First-principles data

Task: estimate the r2SCAN with HSE06 band edges result for an Al_Ga center in monoclinic ordered Ga0.125Al0.875N in Cm, No. 8 (growth conditions giving the lowest defect formation energy).
Answer: formation energy with Fermi level in mid gap -0.10 eV

Task: estimate the r²SCAN result for a disordered solid solution of Ta0.5Hf0.5B2 in P6/mmm, No. 191.
Answer: mean nearest neighbour distances (Ta–B) 2.46 Å and mean nearest neighbour distances (Hf–B) 2.47 Å

Q: What does r2SCAN+rVV10 with HSE06 band edges give for a Na_Sr center in rock-salt strontium monosulfide (growth conditions giving the lowest defect formation energy) (remark: further charges may be stable)?
A: The formation energy with Fermi level in mid gap is -0.04 eV.

Q: What does r²SCAN give for a hexagonal chromium disilicide(10-11) slab (outermost layer 2 Si, subsurface Si)?
A: The work function is 4.9 eV.
Experimentally, CrSi2 (P6222) has a work function of 3.9 eV (approximate mid-value of reported values).